At the mTASK level, the (110) In3As2Sb surface (Cmc21, no. 36) (film thickness 4.3 Å) shows an ionization potential of 5.28 eV. According to HISS, a neutral Se vacancy in a sheet of PtSe2Br2 (20-atom cell) (remark: doubtful) has an ionization potential of 6.93 eV.